Calculated properties

Task: estimate the r2SCAN molecular dynamics result for a primary Te recoil in Sb₂Te₃ (tetradymite structure, bonded to 3 Sb, 140-atom cell at 0 K, at r2SCAN+rVV10's lattice, kicked about 3° off [10-10], 64° from pointing at a bonded neighbour, on a line that passes 1.8 Å from the Sb atom 4.9 Å ahead) (remark: not checked against measurements; from the kinematics of one head-on collision with a free atom).
Answer: lowest Xe ion impact energy that can deliver the threshold recoil for any residual damage 7.93 eV and E_min of electrons to transfer Ed (any surviving defect) 345 keV